Within r2SCAN+rVV10, an individual Os atom on an uncovered InAs(110) substrate (remark: the adatom is metastable, as it's lower once it enters or rearranges the surface) is found to have a nearest-neighbour distance to As at the preferred adsorption site of 2.31 angstrom, an adsorption height at the most stable site, measured from the clean surface's topmost atom of 0.91 angstrom, a Bader charge in the most favourable adsorption site of -0.29 e and a Hirshfeld spin moment (absolute value) of the adsorbed atom at its global-minimum adsorption site of 0.00 Bohr magnetons.